free-standing 2H-MoS2 monolayer with Pb at the S site
functional: hybrid DFT (HSE06)
remark: a lower bound, as the guest's own compounds aren't counted; not checked against measurements
ΔEf, neutral charge state, Mo-rich, Pb supplied by fcc Pb: 1.18 eV
ΔEf, neutral charge state, S-rich, Pb supplied by fcc Pb: 2.64 eV

N on Se's site beside N on Se's site in the same plane in free-standing monolayer 2H-WSe2
functional: r2SCAN+rVV10
remark: not checked against measurements
neutral defect formation energy referenced to N2 gas and solid Se: 2.06 eV

Ru_W–V_S complex in free-standing monolayer 2H-WS2
functional: r2SCAN+rVV10
remark: a lower bound, as the guest's own compounds aren't counted; not checked against measurements
E_form (neutral, W-rich, hcp Ru reservoir): 3.06 eV
E_form (neutral, S-rich, hcp Ru reservoir): 1.78 eV

an adatom of Se on free-standing monolayer 2H-MoTe2
functional: r2SCAN+rVV10
remark: not checked against measurements
formation energy for q = 0 with μ_Se = E(bulk Se): 0.93 eV

C on B's site beside an adatom of H in free-standing monolayer h-BN
functional: r2SCAN+rVV10
remark: not checked against measurements
formation energy when neutral (from graphite, H2 gas and α-B): 3.22 eV

molybdenum vacancy in free-standing single-layer 2H-MoSe2
functional: rev-vdW-DF2
remark: not checked against measurements
E_form (neutral, bcc Mo reference): 5.86 eV
neutral-state formation energy at the Mo-rich chemical potential limit: 5.86 eV
neutral-state formation energy at the Se-rich chemical potential limit: 4.02 eV